DFT (PBEsol) predicts that Ba₃AlInO₆ in Cmcm has a mixing energy relative to Ba₃In₂O₆ and Ba₃Al₂O₆ in the I4/mmm structure of -13.57 meV/atom. r²SCANh gives Ba6Al3InO12 in Amm2 (remark: doubtful: it includes the strain energy of another functional's geometry) a mixing energy relative to Ba₃In₂O₆ and Ba₃Al₂O₆ in the I4/mmm structure of 3.299 meV/atom.